DFT results

When the reaction O-H* + O-P(NMe2)2* → (O)2P(NMe2)* + HNMe2 (later ligand exchange; following O-H* + P(NMe2)3 → O-P(NMe2)2* + HNMe2; the grafted P is bonded to one O of the surface) on a-SiO₂ slab with a surface OH concentration of 4.1 per nm² (1.45 nm² surface cell) is calculated with r2SCAN+rVV10 (remark: this method missed its lab check on barriers; a lower path may exist; one patch of a glass that a learned potential made), the barrier height ΔE‡ is 1.19 eV and the back-reaction barrier from the surface-bound products is 1.60 eV.